Simulation summary

orthorhombic OF2 (Aea2) / the Bethe-Salpeter equation for an X-ray absorption spectrum (on r2SCAN's bands) / F K-edge XANES first-peak cross section (BSE) 5.32 Mb
triclinic ZrF4·3H2O (P-1) / the Bethe-Salpeter equation for an X-ray absorption spectrum (on r2SCAN's bands) / F K-edge XANES first-peak cross section (BSE) 0.67 Mb
GaSO3Cl2F (P1) / the Bethe-Salpeter equation for an X-ray absorption spectrum (on r2SCAN's bands) / F K-edge XANES first-peak cross section (BSE) 3.35 Mb